With LDA, we obtain for a neutral Si vacancy (V_Si) (site 1 of 2) in ordered Sn₀.₂₅Si₀.₂₅Ge₀.₅ [C222] (24 atoms per supercell, pure elements as reference) a ΔE_f of 2.40 eV.

With GGA-PBEsol, we obtain for a neutral P vacancy (V_P) (site 4 of 5) in Ga₅AlP₅Sb [Pmm2] (24 atoms per supercell, pure elements as reference) a ΔE_f of 2.50 eV.

With rVV10, we obtain for a neutral Sn vacancy (V_Sn) (site 1 of 3) in Zr₂Sn₃S₃Se₇ [P1] (30 atoms per supercell, pure elements as reference) (remark: doubtful: it relaxed to a cell whose proportions differ from the given one's by over 8%) a ΔE_f of 3.47 eV.

Calculations on a neutral Ga antisite on the B site (Ga_B) in Ga₄BAs₅ [I4̄] (40 atoms per supercell, pure elements as reference) with GGA-PBEsol (remark: doubtful) yield a ΔE_f of -0.62 eV.

With r²SCAN, we obtain for a neutral Ca vacancy (next to 10 Ca and 2 Mg) in Ca5Mg [P-62m] (36-atom cell, Mg-rich) a ΔE_f of 1.03 eV.

Calculations on a neutral Al-on-Pd antisite in PdCuZnAl [P4mm] (32-atom cell, from the pure elements) with optB88-vdW (remark: doubtful: it includes the strain energy of another functional's geometry) yield a ΔE_f of 1.60 eV.

With PET-OMAD-S (machine-learned potential), we obtain for a neutral Se vacancy (V_Se) (site 3 of 5) in MgZn₅SSe₅ [Pm] (24 atoms per supercell, pure elements as reference) a ΔE_f of 3.57 eV.

Calculations on a neutral Mo vacancy (V_Mo) (site 2 of 3) in a sheet of NbMo₃S₈ (36 atoms per supercell, pure elements as reference) with GGA-PBEsol yield a ΔE_f of 7.31 eV.

Calculations on a neutral Ru vacancy (V_Ru) in Ta₂RuNiSi₂ [R3m] (24 atoms per supercell, pure elements as reference) with LDA (remark: doubtful: it includes the strain energy of another functional's geometry) yield a ΔE_f of 2.95 eV.

With GGA-PBEsol, we obtain for a neutral Nb vacancy (V_Nb) in Nb₂Al [I4/mcm] (24-atom host supercell, Nb-rich regime) a ΔE_f of 3.01 eV.

Calculations on a neutral Zr vacancy (V_Zr) in YZrSb [I4/mmm] (30 atoms per supercell, pure elements as reference) with LDA (remark: doubtful: it includes the strain energy of another functional's geometry) yield a ΔE_f of 1.87 eV.

Calculations on a neutral Ti vacancy (V_Ti) in PbTi₂O₅ [Pmmn] (32 atoms per supercell, pure elements as reference) with GGA-PBEsol yield a ΔE_f of 12.34 eV.

With PET-OMat-S+D3(BJ) (machine-learned potential), we obtain for a neutral S vacancy (V_S) (next to 2 Hf and 1 Ti) in ordered Hf₀.₅Ti₀.₅S₂ [P2₁/m] (36 atoms per supercell, pure elements as reference) a ΔE_f of 2.59 eV.

Calculations on a neutral Ni vacancy (V_Ni) (14-fold site) in SrNi₆P₂ [P4/mmm] (36 atoms per supercell, pure elements as reference) with r2SCAN+rVV10 (remark: doubtful: it includes the strain energy of another functional's geometry) yield a ΔE_f of 1.06 eV.

With GGA-PBEsol, we obtain for a neutral Ba vacancy (V_Ba) in NaBa₃IrO₆ [R3̄c] (44 atoms per supercell, pure elements as reference) (remark: doubtful: two programs disagree under PBEsol) a ΔE_f of 5.47 eV.

Calculations on a neutral Te vacancy (next to 2 Cd and 2 Hg) in Cd3HgTe4 [Pmm2] (32-atom cell, from the pure elements) with PBEsol+D3 yield a ΔE_f of 2.18 eV.

With PET-OMAD-S (machine-learned potential), we obtain for a neutral Mo vacancy (V_Mo) (site 1 of 2) in Mo₂Ir₅Pt [Amm2] (32 atoms per supercell, pure elements as reference) a ΔE_f of 2.17 eV.

With GGA-PBEsol, we obtain for a neutral Ti antisite on the Hf site (Ti_Hf) in Hf₂Ti₃Rh [R3̄m] (24 atoms per supercell, pure elements as reference) a ΔE_f of 0.40 eV.

Calculations on a neutral In antisite on the Ga site (In_Ga) (site 1 of 2) in In₂GaAs₃ [Pm] (24 atoms per supercell, pure elements as reference) with SCAN+rVV10 (remark: doubtful: it includes the strain energy of another functional's geometry) yield a ΔE_f of 0.05 eV.

Calculations on a neutral N vacancy (V_N) (3-fold site) in Hf₃N₂O₃ [Cmc2₁] (32 atoms per supercell, pure elements as reference) with r²SCAN yield a ΔE_f of 5.00 eV.

Calculations on a neutral Pd vacancy (V_Pd) in PtPd₆Cu [Fm3̄m] (32 atoms per supercell, pure elements as reference) with PET-OMAD-S (machine-learned potential) yield a ΔE_f of 1.47 eV.

Calculations on a neutral Sn vacancy (V_Sn) in CoPt₆Sn [P4/mmm] (32 atoms per supercell, pure elements as reference) with GGA-PBEsol yield a ΔE_f of 2.47 eV.

Calculations on a neutral Nb vacancy in YNb2Pd9 [P4/mmm] (24-atom cell, from the pure elements) with optB88-vdW (remark: doubtful: it includes the strain energy of another functional's geometry) yield a ΔE_f of 0.90 eV.

Calculations on a neutral Cu vacancy (V_Cu) in CaPt₃Cu₂ [P6/mmm] (36 atoms per supercell, pure elements as reference) with r²SCAN yield a ΔE_f of 0.97 eV.